Relaxed structures from a DFT study of an adlayer of atomic O on Al/Cu-terminated η2-CuAl(001) (axes b < c < a)

They can include metastable forms and reference structures, such as a clean host or a free molecule. Learned potentials proposed many of the starting structures, and made any amorphous part.

A slab (Al60Cu55O5), relaxed in rev-vdW-DF2 with the first 80 atoms held:
120
Lattice="11.861 0 0 -5.7262 10.3872 0 0 0 27.5" pbc="T T F"
Al 3.222 1.439 6
Cu 5.719 1.651 6.026
Al -0.295 3.516 6
Cu 2.202 3.728 6.026
Al 8.048 5.594 6
Cu -1.315 5.806 6.026
Al 4.531 7.671 6
Cu 7.028 7.883 6.026
Al 1.013 9.749 6
Cu 3.511 9.961 6.026
Al 8.217 1.863 6.053
Al 4.699 3.94 6.053
Al 1.182 6.018 6.053
Al -2.335 8.095 6.053
Al 6.008 10.173 6.053
Cu 1.074 1.818 7.314
Cu 9.417 3.895 7.314
Cu 5.9 5.973 7.314
Cu 2.382 8.05 7.314
Cu -1.135 10.128 7.314
Cu 10.333 1.429 7.399
Cu 6.815 3.507 7.399
Cu 3.298 5.584 7.399
Cu -0.219 7.662 7.399
Cu -3.737 9.739 7.399
Al 5.745 1.694 8.638
Al 2.228 3.772 8.638
Al -1.29 5.849 8.638
Al 7.054 7.926 8.638
Al 3.536 10.004 8.638
Al 2.954 0.985 8.86
Al -0.563 3.063 8.86
Al 7.78 5.14 8.86
Al 4.263 7.217 8.86
Al 0.745 9.295 8.86
Al 0.163 0.276 9.083
Al 8.507 2.353 9.083
Al 4.989 4.431 9.083
Al 1.472 6.508 9.083
Al -2.046 8.586 9.083
Cu 7.436 0.541 10.321
Cu 3.919 2.618 10.321
Cu 0.401 4.696 10.321
Cu -3.116 6.773 10.321
Cu 5.227 8.851 10.321
Cu 4.834 0.152 10.406
Cu 1.317 2.229 10.406
Cu -2.201 4.307 10.406
Cu 6.143 6.384 10.406
Cu 2.625 8.462 10.406
Al 9.552 0.107 11.668
Cu 0.189 0.319 11.694
Al 2.686 0.531 11.72
Al 6.035 2.185 11.668
Cu 8.532 2.397 11.694
Al -0.832 2.608 11.72
Al 2.517 4.262 11.668
Cu 5.015 4.474 11.694
Al 7.512 4.686 11.72
Al -1 6.34 11.668
Cu 1.497 6.551 11.694
Al 3.995 6.763 11.72
Al -4.518 8.417 11.668
Cu -2.02 8.629 11.694
Al 0.477 8.841 11.72
Cu 7.404 0.486 12.982
Cu 3.886 2.564 12.982
Cu 0.369 4.641 12.982
Cu -3.148 6.718 12.982
Cu 5.195 8.796 12.982
Cu 4.802 0.097 13.067
Cu 1.284 2.175 13.067
Cu -2.233 4.252 13.067
Cu 6.111 6.33 13.067
Cu 2.593 8.407 13.067
Al 0.214 0.362 14.305
Al 8.557 2.44 14.305
Al 5.04 4.517 14.305
Al 1.523 6.595 14.305
Al -1.995 8.672 14.305
Al 2.283 3.854 14.53
Al 7.074 8.039 14.506
Al 3.635 10.088 14.489
Al 5.687 1.708 14.613
Al -1.273 5.781 14.634
Al 2.929 1.014 14.738
Al 7.74 5.198 14.662
Al 0.778 9.307 14.664
Al -0.484 3.078 14.828
Al 4.288 7.26 14.767
Cu 7.625 0.862 15.902
Cu 6.778 3.371 15.916
Cu -2.911 7.114 15.943
Cu -0.297 7.544 15.901
Cu 3.251 5.418 16.103
Cu 10.173 1.334 16.16
Cu 5.491 9.26 16.175
Cu -3.762 9.531 16.198
Cu 4.256 3.034 16.34
Cu 0.601 5.106 16.258
Cu 8.442 4.915 16.98
Cu 3.2 1.018 17.14
Cu 0.876 9.369 17.125
Al 0.471 0.904 17.222
Cu -1.23 3.636 17.183
Al 5.517 4.982 17.205
Al 1.802 7.13 17.189
Al 2.022 3.447 17.345
Cu 4.232 7.418 17.256
Al 6.989 7.575 17.31
Al 3.303 9.689 17.305
Al 8.435 2.554 17.697
Al -1.694 8.872 17.701
Al 5.785 1.492 17.75
Al -1.361 6.059 17.754
O 5.974 6.4 18.144
O -0.756 10.334 18.147
O 1.284 2.104 18.197
O 7.12 2.032 18.729
O -1.635 7.474 18.745

A slab (Al60Cu55O5), relaxed in rev-vdW-DF2 with the first 80 atoms held:
120
Lattice="11.861 0 0 -5.7262 10.3872 0 0 0 27.5" pbc="T T F"
Al 3.222 1.439 6
Cu 5.719 1.651 6.026
Al -0.295 3.516 6
Cu 2.202 3.728 6.026
Al 8.048 5.594 6
Cu -1.315 5.806 6.026
Al 4.531 7.671 6
Cu 7.028 7.883 6.026
Al 1.013 9.749 6
Cu 3.511 9.961 6.026
Al 8.217 1.863 6.053
Al 4.699 3.94 6.053
Al 1.182 6.018 6.053
Al -2.335 8.095 6.053
Al 6.008 10.173 6.053
Cu 1.074 1.818 7.314
Cu 9.417 3.895 7.314
Cu 5.9 5.973 7.314
Cu 2.382 8.05 7.314
Cu -1.135 10.128 7.314
Cu 10.333 1.429 7.399
Cu 6.815 3.507 7.399
Cu 3.298 5.584 7.399
Cu -0.219 7.662 7.399
Cu -3.737 9.739 7.399
Al 5.745 1.694 8.638
Al 2.228 3.772 8.638
Al -1.29 5.849 8.638
Al 7.054 7.926 8.638
Al 3.536 10.004 8.638
Al 2.954 0.985 8.86
Al -0.563 3.063 8.86
Al 7.78 5.14 8.86
Al 4.263 7.217 8.86
Al 0.745 9.295 8.86
Al 0.163 0.276 9.083
Al 8.507 2.353 9.083
Al 4.989 4.431 9.083
Al 1.472 6.508 9.083
Al -2.046 8.586 9.083
Cu 7.436 0.541 10.321
Cu 3.919 2.618 10.321
Cu 0.401 4.696 10.321
Cu -3.116 6.773 10.321
Cu 5.227 8.851 10.321
Cu 4.834 0.152 10.406
Cu 1.317 2.229 10.406
Cu -2.201 4.307 10.406
Cu 6.143 6.384 10.406
Cu 2.625 8.462 10.406
Al 9.552 0.107 11.668
Cu 0.189 0.319 11.694
Al 2.686 0.531 11.72
Al 6.035 2.185 11.668
Cu 8.532 2.397 11.694
Al -0.832 2.608 11.72
Al 2.517 4.262 11.668
Cu 5.015 4.474 11.694
Al 7.512 4.686 11.72
Al -1 6.34 11.668
Cu 1.497 6.551 11.694
Al 3.995 6.763 11.72
Al -4.518 8.417 11.668
Cu -2.02 8.629 11.694
Al 0.477 8.841 11.72
Cu 7.404 0.486 12.982
Cu 3.886 2.564 12.982
Cu 0.369 4.641 12.982
Cu -3.148 6.718 12.982
Cu 5.195 8.796 12.982
Cu 4.802 0.097 13.067
Cu 1.284 2.175 13.067
Cu -2.233 4.252 13.067
Cu 6.111 6.33 13.067
Cu 2.593 8.407 13.067
Al 0.214 0.362 14.305
Al 8.557 2.44 14.305
Al 5.04 4.517 14.305
Al 1.523 6.595 14.305
Al -1.995 8.672 14.305
Al 2.281 3.848 14.53
Al 7.081 8.041 14.502
Al 3.629 10.092 14.489
Al 5.683 1.697 14.634
Al 7.75 5.165 14.611
Al -1.263 5.799 14.619
Al 0.772 9.315 14.666
Al 2.948 1.026 14.782
Al -0.523 3.071 14.769
Al 4.283 7.259 14.763
Cu 7.644 0.878 15.938
Cu 6.753 3.374 15.926
Cu -0.279 7.532 15.911
Cu -2.89 7.133 15.963
Cu 3.241 5.409 16.083
Cu 10.148 1.325 16.18
Cu 5.498 9.26 16.151
Cu -3.718 9.517 16.22
Cu 0.586 5.138 16.279
Cu 4.263 2.984 16.358
Cu 8.013 5.167 16.964
Cu 0.893 9.365 17.116
Al 0.551 0.929 17.171
Al 5.425 4.994 17.247
Al 1.825 7.128 17.197
Cu 4.233 7.414 17.246
Cu 3.035 1.104 17.276
Cu -0.476 3.171 17.267
Al 2.008 3.381 17.339
Al 6.95 7.576 17.321
Al 3.313 9.674 17.311
Al 8.555 2.766 17.727
Al -1.607 8.788 17.723
Al 5.846 1.447 17.757
Al -1.465 5.791 17.761
O 9.497 4.263 18.173
O 5.914 6.421 18.193
O -0.758 10.313 18.176
O 7.215 2.097 18.643
O -1.571 7.296 18.652

A slab (Al60Cu55O5), relaxed in rev-vdW-DF2 with the first 80 atoms held:
120
Lattice="11.861 0 0 -5.7262 10.3872 0 0 0 27.5" pbc="T T F"
Al 3.222 1.439 6
Cu 5.719 1.651 6.026
Al -0.295 3.516 6
Cu 2.202 3.728 6.026
Al 8.048 5.594 6
Cu -1.315 5.806 6.026
Al 4.531 7.671 6
Cu 7.028 7.883 6.026
Al 1.013 9.749 6
Cu 3.511 9.961 6.026
Al 8.217 1.863 6.053
Al 4.699 3.94 6.053
Al 1.182 6.018 6.053
Al -2.335 8.095 6.053
Al 6.008 10.173 6.053
Cu 1.074 1.818 7.314
Cu 9.417 3.895 7.314
Cu 5.9 5.973 7.314
Cu 2.382 8.05 7.314
Cu -1.135 10.128 7.314
Cu 10.333 1.429 7.399
Cu 6.815 3.507 7.399
Cu 3.298 5.584 7.399
Cu -0.219 7.662 7.399
Cu -3.737 9.739 7.399
Al 5.745 1.694 8.638
Al 2.228 3.772 8.638
Al -1.29 5.849 8.638
Al 7.054 7.926 8.638
Al 3.536 10.004 8.638
Al 2.954 0.985 8.86
Al -0.563 3.063 8.86
Al 7.78 5.14 8.86
Al 4.263 7.217 8.86
Al 0.745 9.295 8.86
Al 0.163 0.276 9.083
Al 8.507 2.353 9.083
Al 4.989 4.431 9.083
Al 1.472 6.508 9.083
Al -2.046 8.586 9.083
Cu 7.436 0.541 10.321
Cu 3.919 2.618 10.321
Cu 0.401 4.696 10.321
Cu -3.116 6.773 10.321
Cu 5.227 8.851 10.321
Cu 4.834 0.152 10.406
Cu 1.317 2.229 10.406
Cu -2.201 4.307 10.406
Cu 6.143 6.384 10.406
Cu 2.625 8.462 10.406
Al 9.552 0.107 11.668
Cu 0.189 0.319 11.694
Al 2.686 0.531 11.72
Al 6.035 2.185 11.668
Cu 8.532 2.397 11.694
Al -0.832 2.608 11.72
Al 2.517 4.262 11.668
Cu 5.015 4.474 11.694
Al 7.512 4.686 11.72
Al -1 6.34 11.668
Cu 1.497 6.551 11.694
Al 3.995 6.763 11.72
Al -4.518 8.417 11.668
Cu -2.02 8.629 11.694
Al 0.477 8.841 11.72
Cu 7.404 0.486 12.982
Cu 3.886 2.564 12.982
Cu 0.369 4.641 12.982
Cu -3.148 6.718 12.982
Cu 5.195 8.796 12.982
Cu 4.802 0.097 13.067
Cu 1.284 2.175 13.067
Cu -2.233 4.252 13.067
Cu 6.111 6.33 13.067
Cu 2.593 8.407 13.067
Al 0.214 0.362 14.305
Al 8.557 2.44 14.305
Al 5.04 4.517 14.305
Al 1.523 6.595 14.305
Al -1.995 8.672 14.305
Al 2.287 3.852 14.53
Al 7.094 8.052 14.479
Al 5.696 1.689 14.611
Al -1.255 5.788 14.642
Al 3.595 10.012 14.567
Al 7.766 5.172 14.663
Al 4.302 7.229 14.732
Al 0.764 9.326 14.685
Al 2.925 1.005 14.753
Al -0.452 3.112 14.775
Cu 7.655 0.866 15.945
Cu 10.163 1.409 15.925
Cu 6.723 3.37 15.91
Cu -2.909 7.108 15.904
Cu -0.27 7.555 15.921
Cu 3.225 5.418 16.109
Cu 5.493 9.285 16.092
Cu -3.753 9.514 16.146
Cu 4.179 3.023 16.34
Cu 0.594 5.135 16.316
Cu -1.359 3.707 17.081
Al 5.53 5.123 17.121
Cu 8.136 5.107 17.112
Cu 3.055 1.035 17.183
Al 1.914 7.213 17.168
Cu 4.408 7.358 17.199
Cu 0.962 9.388 17.173
Al 1.81 3.26 17.283
Al 6.911 7.51 17.257
Al 3.474 9.759 17.624
Al 8.389 2.644 17.682
Al -1.448 6.091 17.739
Al -1.747 8.955 17.712
Al 5.747 1.514 17.751
Al -0.406 1.136 17.919
O -0.678 10.318 18.149
O 1.084 1.981 18.244
O 7.092 2.081 18.704
O -1.644 7.524 18.708
O 10.25 0.222 18.767

A slab (Al60Cu55O8), relaxed in rev-vdW-DF2 with the first 80 atoms held:
123
Lattice="11.861 0 0 -5.7262 10.3872 0 0 0 27.5" pbc="T T F"
Al 3.222 1.439 6
Cu 5.719 1.651 6.026
Al -0.295 3.516 6
Cu 2.202 3.728 6.026
Al 8.048 5.594 6
Cu -1.315 5.806 6.026
Al 4.531 7.671 6
Cu 7.028 7.883 6.026
Al 1.013 9.749 6
Cu 3.511 9.961 6.026
Al 8.217 1.863 6.053
Al 4.699 3.94 6.053
Al 1.182 6.018 6.053
Al -2.335 8.095 6.053
Al 6.008 10.173 6.053
Cu 1.074 1.818 7.314
Cu 9.417 3.895 7.314
Cu 5.9 5.973 7.314
Cu 2.382 8.05 7.314
Cu -1.135 10.128 7.314
Cu 10.333 1.429 7.399
Cu 6.815 3.507 7.399
Cu 3.298 5.584 7.399
Cu -0.219 7.662 7.399
Cu -3.737 9.739 7.399
Al 5.745 1.694 8.638
Al 2.228 3.772 8.638
Al -1.29 5.849 8.638
Al 7.054 7.926 8.638
Al 3.536 10.004 8.638
Al 2.954 0.985 8.86
Al -0.563 3.063 8.86
Al 7.78 5.14 8.86
Al 4.263 7.217 8.86
Al 0.745 9.295 8.86
Al 0.163 0.276 9.083
Al 8.507 2.353 9.083
Al 4.989 4.431 9.083
Al 1.472 6.508 9.083
Al -2.046 8.586 9.083
Cu 7.436 0.541 10.321
Cu 3.919 2.618 10.321
Cu 0.401 4.696 10.321
Cu -3.116 6.773 10.321
Cu 5.227 8.851 10.321
Cu 4.834 0.152 10.406
Cu 1.317 2.229 10.406
Cu -2.201 4.307 10.406
Cu 6.143 6.384 10.406
Cu 2.625 8.462 10.406
Al 9.552 0.107 11.668
Cu 0.189 0.319 11.694
Al 2.686 0.531 11.72
Al 6.035 2.185 11.668
Cu 8.532 2.397 11.694
Al -0.832 2.608 11.72
Al 2.517 4.262 11.668
Cu 5.015 4.474 11.694
Al 7.512 4.686 11.72
Al -1 6.34 11.668
Cu 1.497 6.551 11.694
Al 3.995 6.763 11.72
Al -4.518 8.417 11.668
Cu -2.02 8.629 11.694
Al 0.477 8.841 11.72
Cu 7.404 0.486 12.982
Cu 3.886 2.564 12.982
Cu 0.369 4.641 12.982
Cu -3.148 6.718 12.982
Cu 5.195 8.796 12.982
Cu 4.802 0.097 13.067
Cu 1.284 2.175 13.067
Cu -2.233 4.252 13.067
Cu 6.111 6.33 13.067
Cu 2.593 8.407 13.067
Al 0.214 0.362 14.305
Al 8.557 2.44 14.305
Al 5.04 4.517 14.305
Al 1.523 6.595 14.305
Al -1.995 8.672 14.305
Al -1.254 6.01 14.453
Al 3.521 9.985 14.536
Al -0.578 3.085 14.617
Al 2.944 0.992 14.701
Al 5.701 1.743 14.665
Al 2.282 3.714 14.654
Al 7.858 5.132 14.716
Al 4.328 7.241 14.668
Al 7.123 7.91 14.65
Al 0.724 9.316 14.769
Cu 10.24 1.285 15.835
Cu 0.547 5.014 15.886
Cu 3.207 5.508 15.895
Cu 7.675 0.869 16.006
Cu 6.668 3.466 16.035
Cu 5.423 9.238 15.974
Cu -3.759 9.617 16.045
Cu -0.239 7.402 16.201
Cu -2.788 7.346 16.403
Cu 4.196 3.215 16.516
Cu -0.343 3.058 16.969
Cu 3.727 7.659 17.029
Cu 3.102 1.196 17.114
Cu 7.692 5.533 17.079
Cu 1.452 8.9 17.142
Al -1.685 5.236 17.185
Al -1.409 9.322 17.188
Al 5.198 5.355 17.268
Al 3.564 10.006 17.528
Al 1.68 6.408 17.714
Al 5.952 1.631 17.802
Al 6.74 8.165 17.803
Al 2.049 3.47 17.913
O 4.917 0.251 18.17
Al 8.929 2.318 18.202
O -2.057 3.831 18.186
O 6.184 6.515 18.171
Al -0.045 0.676 18.321
O 0.91 2.149 18.357
O 10.015 0.885 18.676
O 1.823 4.994 18.728
O 7.307 2.121 18.769
O -5.212 9.526 18.871

A slab (Al60Cu55O8), relaxed in rev-vdW-DF2 with the first 80 atoms held:
123
Lattice="11.861 0 0 -5.7262 10.3872 0 0 0 27.5" pbc="T T F"
Al 3.222 1.439 6
Cu 5.719 1.651 6.026
Al -0.295 3.516 6
Cu 2.202 3.728 6.026
Al 8.048 5.594 6
Cu -1.315 5.806 6.026
Al 4.531 7.671 6
Cu 7.028 7.883 6.026
Al 1.013 9.749 6
Cu 3.511 9.961 6.026
Al 8.217 1.863 6.053
Al 4.699 3.94 6.053
Al 1.182 6.018 6.053
Al -2.335 8.095 6.053
Al 6.008 10.173 6.053
Cu 1.074 1.818 7.314
Cu 9.417 3.895 7.314
Cu 5.9 5.973 7.314
Cu 2.382 8.05 7.314
Cu -1.135 10.128 7.314
Cu 10.333 1.429 7.399
Cu 6.815 3.507 7.399
Cu 3.298 5.584 7.399
Cu -0.219 7.662 7.399
Cu -3.737 9.739 7.399
Al 5.745 1.694 8.638
Al 2.228 3.772 8.638
Al -1.29 5.849 8.638
Al 7.054 7.926 8.638
Al 3.536 10.004 8.638
Al 2.954 0.985 8.86
Al -0.563 3.063 8.86
Al 7.78 5.14 8.86
Al 4.263 7.217 8.86
Al 0.745 9.295 8.86
Al 0.163 0.276 9.083
Al 8.507 2.353 9.083
Al 4.989 4.431 9.083
Al 1.472 6.508 9.083
Al -2.046 8.586 9.083
Cu 7.436 0.541 10.321
Cu 3.919 2.618 10.321
Cu 0.401 4.696 10.321
Cu -3.116 6.773 10.321
Cu 5.227 8.851 10.321
Cu 4.834 0.152 10.406
Cu 1.317 2.229 10.406
Cu -2.201 4.307 10.406
Cu 6.143 6.384 10.406
Cu 2.625 8.462 10.406
Al 9.552 0.107 11.668
Cu 0.189 0.319 11.694
Al 2.686 0.531 11.72
Al 6.035 2.185 11.668
Cu 8.532 2.397 11.694
Al -0.832 2.608 11.72
Al 2.517 4.262 11.668
Cu 5.015 4.474 11.694
Al 7.512 4.686 11.72
Al -1 6.34 11.668
Cu 1.497 6.551 11.694
Al 3.995 6.763 11.72
Al -4.518 8.417 11.668
Cu -2.02 8.629 11.694
Al 0.477 8.841 11.72
Cu 7.404 0.486 12.982
Cu 3.886 2.564 12.982
Cu 0.369 4.641 12.982
Cu -3.148 6.718 12.982
Cu 5.195 8.796 12.982
Cu 4.802 0.097 13.067
Cu 1.284 2.175 13.067
Cu -2.233 4.252 13.067
Cu 6.111 6.33 13.067
Cu 2.593 8.407 13.067
Al 0.214 0.362 14.305
Al 8.557 2.44 14.305
Al 5.04 4.517 14.305
Al 1.523 6.595 14.305
Al -1.995 8.672 14.305
Al 2.24 3.761 14.528
Al 5.792 1.693 14.608
Al -1.296 5.878 14.635
Al 7.133 7.927 14.631
Al 3.013 1.037 14.749
Al -0.604 3.155 14.731
Al 7.799 5.159 14.714
Al 4.328 7.218 14.654
Al 3.451 9.991 14.656
Al 0.751 9.352 14.774
Cu 10.251 1.325 15.886
Cu 0.647 4.959 15.948
Cu 3.211 5.481 15.851
Cu 5.412 9.158 15.94
Cu 4.152 3.02 15.972
Cu 6.751 3.379 15.982
Cu -0.251 7.529 16.035
Cu -3.809 9.679 16.027
Cu -2.799 7.276 16.342
Cu 7.647 1.018 16.415
Cu 0.805 1.848 16.374
Cu 3.585 7.809 16.925
Al 8.973 3.065 17.131
Cu 7.742 5.372 17.105
Cu 1.473 9.008 17.153
Al -1.453 9.329 17.152
Cu 2.852 1.251 17.347
Al 2.221 3.623 17.487
Al 6.633 7.602 17.628
Al -1.151 5.689 17.747
Al 5.607 1.833 17.799
Al 3.632 10.151 17.755
Al 1.82 6.385 17.968
O 4.608 0.39 18.091
O -2.189 4.327 18.09
O 5.926 6.075 18.148
Al 0.348 0.073 18.185
Al 4.819 4.726 18.18
O 3.009 4.987 18.49
O 10.604 0.447 18.749
O 0.27 6.031 18.691
O -4.812 8.902 18.689
O 5.376 3.217 18.814

A slab (Al60Cu55O8), relaxed in rev-vdW-DF2 with the first 80 atoms held:
123
Lattice="11.861 0 0 -5.7262 10.3872 0 0 0 27.5" pbc="T T F"
Al 3.222 1.439 6
Cu 5.719 1.651 6.026
Al -0.295 3.516 6
Cu 2.202 3.728 6.026
Al 8.048 5.594 6
Cu -1.315 5.806 6.026
Al 4.531 7.671 6
Cu 7.028 7.883 6.026
Al 1.013 9.749 6
Cu 3.511 9.961 6.026
Al 8.217 1.863 6.053
Al 4.699 3.94 6.053
Al 1.182 6.018 6.053
Al -2.335 8.095 6.053
Al 6.008 10.173 6.053
Cu 1.074 1.818 7.314
Cu 9.417 3.895 7.314
Cu 5.9 5.973 7.314
Cu 2.382 8.05 7.314
Cu -1.135 10.128 7.314
Cu 10.333 1.429 7.399
Cu 6.815 3.507 7.399
Cu 3.298 5.584 7.399
Cu -0.219 7.662 7.399
Cu -3.737 9.739 7.399
Al 5.745 1.694 8.638
Al 2.228 3.772 8.638
Al -1.29 5.849 8.638
Al 7.054 7.926 8.638
Al 3.536 10.004 8.638
Al 2.954 0.985 8.86
Al -0.563 3.063 8.86
Al 7.78 5.14 8.86
Al 4.263 7.217 8.86
Al 0.745 9.295 8.86
Al 0.163 0.276 9.083
Al 8.507 2.353 9.083
Al 4.989 4.431 9.083
Al 1.472 6.508 9.083
Al -2.046 8.586 9.083
Cu 7.436 0.541 10.321
Cu 3.919 2.618 10.321
Cu 0.401 4.696 10.321
Cu -3.116 6.773 10.321
Cu 5.227 8.851 10.321
Cu 4.834 0.152 10.406
Cu 1.317 2.229 10.406
Cu -2.201 4.307 10.406
Cu 6.143 6.384 10.406
Cu 2.625 8.462 10.406
Al 9.552 0.107 11.668
Cu 0.189 0.319 11.694
Al 2.686 0.531 11.72
Al 6.035 2.185 11.668
Cu 8.532 2.397 11.694
Al -0.832 2.608 11.72
Al 2.517 4.262 11.668
Cu 5.015 4.474 11.694
Al 7.512 4.686 11.72
Al -1 6.34 11.668
Cu 1.497 6.551 11.694
Al 3.995 6.763 11.72
Al -4.518 8.417 11.668
Cu -2.02 8.629 11.694
Al 0.477 8.841 11.72
Cu 7.404 0.486 12.982
Cu 3.886 2.564 12.982
Cu 0.369 4.641 12.982
Cu -3.148 6.718 12.982
Cu 5.195 8.796 12.982
Cu 4.802 0.097 13.067
Cu 1.284 2.175 13.067
Cu -2.233 4.252 13.067
Cu 6.111 6.33 13.067
Cu 2.593 8.407 13.067
Al 0.214 0.362 14.305
Al 8.557 2.44 14.305
Al 5.04 4.517 14.305
Al 1.523 6.595 14.305
Al -1.995 8.672 14.305
Al 2.308 3.86 14.488
Al -1.242 5.815 14.633
Al 0.705 9.31 14.588
Al 3.557 9.952 14.581
Al 2.891 1.067 14.72
Al -0.505 3.059 14.684
Al 7.79 5.161 14.684
Al 7.051 7.923 14.674
Al 5.609 1.652 14.775
Al 4.371 7.255 14.837
Cu 7.601 0.775 15.876
Cu 10.223 1.292 15.886
Cu 6.852 3.346 15.985
Cu 3.162 5.528 16.047
Cu -2.846 7.08 15.997
Cu -0.222 7.539 16.022
Cu -3.849 9.672 16.017
Cu 0.677 4.949 16.053
Cu 2.347 8.159 16.105
Cu 5.455 9.255 16.062
Cu 4.195 3.216 16.249
Cu 3.767 0.904 16.991
Cu 8.759 4.825 17
Cu 0.024 9.818 16.984
Cu -0.895 3.372 17.146
Al 1.944 3.033 17.214
Al 8.733 2.453 17.466
Al -2.168 8.925 17.717
Al -0.25 0.716 17.843
Al -0.986 5.761 17.813
Al 5.877 4.432 17.988
Al 6.15 1.596 18.131
O 0.844 2.047 18.135
Al 7.787 6.874 18.153
Al 0.899 7.905 18.381
O 6.348 6.01 18.497
O 7.934 1.32 18.694
O -3.162 8.124 18.909
Al 3.112 10.176 18.886
O 10.523 0.011 18.992
O 5.661 3.032 18.975
O -0.07 6.63 19.003
O 2.165 8.787 19.143

A slab (Al60Cu55O8), relaxed in rev-vdW-DF2 with the first 80 atoms held:
123
Lattice="11.861 0 0 -5.7262 10.3872 0 0 0 27.5" pbc="T T F"
Al 3.222 1.439 6
Cu 5.719 1.651 6.026
Al -0.295 3.516 6
Cu 2.202 3.728 6.026
Al 8.048 5.594 6
Cu -1.315 5.806 6.026
Al 4.531 7.671 6
Cu 7.028 7.883 6.026
Al 1.013 9.749 6
Cu 3.511 9.961 6.026
Al 8.217 1.863 6.053
Al 4.699 3.94 6.053
Al 1.182 6.018 6.053
Al -2.335 8.095 6.053
Al 6.008 10.173 6.053
Cu 1.074 1.818 7.314
Cu 9.417 3.895 7.314
Cu 5.9 5.973 7.314
Cu 2.382 8.05 7.314
Cu -1.135 10.128 7.314
Cu 10.333 1.429 7.399
Cu 6.815 3.507 7.399
Cu 3.298 5.584 7.399
Cu -0.219 7.662 7.399
Cu -3.737 9.739 7.399
Al 5.745 1.694 8.638
Al 2.228 3.772 8.638
Al -1.29 5.849 8.638
Al 7.054 7.926 8.638
Al 3.536 10.004 8.638
Al 2.954 0.985 8.86
Al -0.563 3.063 8.86
Al 7.78 5.14 8.86
Al 4.263 7.217 8.86
Al 0.745 9.295 8.86
Al 0.163 0.276 9.083
Al 8.507 2.353 9.083
Al 4.989 4.431 9.083
Al 1.472 6.508 9.083
Al -2.046 8.586 9.083
Cu 7.436 0.541 10.321
Cu 3.919 2.618 10.321
Cu 0.401 4.696 10.321
Cu -3.116 6.773 10.321
Cu 5.227 8.851 10.321
Cu 4.834 0.152 10.406
Cu 1.317 2.229 10.406
Cu -2.201 4.307 10.406
Cu 6.143 6.384 10.406
Cu 2.625 8.462 10.406
Al 9.552 0.107 11.668
Cu 0.189 0.319 11.694
Al 2.686 0.531 11.72
Al 6.035 2.185 11.668
Cu 8.532 2.397 11.694
Al -0.832 2.608 11.72
Al 2.517 4.262 11.668
Cu 5.015 4.474 11.694
Al 7.512 4.686 11.72
Al -1 6.34 11.668
Cu 1.497 6.551 11.694
Al 3.995 6.763 11.72
Al -4.518 8.417 11.668
Cu -2.02 8.629 11.694
Al 0.477 8.841 11.72
Cu 7.404 0.486 12.982
Cu 3.886 2.564 12.982
Cu 0.369 4.641 12.982
Cu -3.148 6.718 12.982
Cu 5.195 8.796 12.982
Cu 4.802 0.097 13.067
Cu 1.284 2.175 13.067
Cu -2.233 4.252 13.067
Cu 6.111 6.33 13.067
Cu 2.593 8.407 13.067
Al 0.214 0.362 14.305
Al 8.557 2.44 14.305
Al 5.04 4.517 14.305
Al 1.523 6.595 14.305
Al -1.995 8.672 14.305
Al 2.341 3.886 14.458
Al -1.259 5.799 14.591
Al 7.056 7.944 14.586
Al 3.557 9.913 14.649
Al 2.919 1.098 14.749
Al 5.654 1.676 14.68
Al -0.526 3.021 14.659
Al 7.777 5.175 14.693
Al 0.749 9.299 14.711
Al 4.262 7.226 14.768
Cu 7.601 0.825 15.861
Cu 10.185 1.284 15.924
Cu 6.816 3.366 15.943
Cu 0.649 4.926 15.932
Cu -2.878 7.059 15.898
Cu -0.329 7.542 15.958
Cu -3.794 9.652 15.954
Cu 5.547 9.179 16.119
Cu 4.155 3.101 16.169
Cu 3.1 5.447 16.211
Cu 4.14 0.709 16.853
Cu 8.716 4.921 17.029
Al 1.88 3.063 17.139
Cu -0.968 3.439 17.065
Cu 4.509 7.128 17.169
Cu 0.315 9.638 17.233
Al 8.68 2.564 17.454
Al 7.232 7.515 17.634
Al -2.023 8.788 17.608
Al 1.772 7.15 17.744
Al -0.213 0.719 17.817
Al 5.739 4.565 17.806
Al -0.86 5.813 17.752
O 0.987 1.941 18.103
Al 6.103 1.689 18.155
O 6.118 6.251 18.175
O 2.121 8.817 18.243
Al 3.113 10.237 18.315
O 7.89 1.377 18.63
O -3.386 8.278 18.592
O 0.503 6.378 18.671
O 5.65 3.21 18.881
O 4.743 10.374 18.859
